| crystal | case | functional | remark | highest harmonic vibrational frequency of the defect atoms (host fixed) [cm-1] | q_Bader of that F [e] |
|---|---|---|---|---|---|
| substitutional F at the O site in amorphous InGaZnO4 quenched at 270 K/ps | charge +1, as a fluoride ion, with F bonded to Ga at 1.90 Å, Zn at 2.29 Å, In at 2.30 Å, In at 2.36 Å | r2SCAN | a learned potential made the glass | 412 | -0.79 |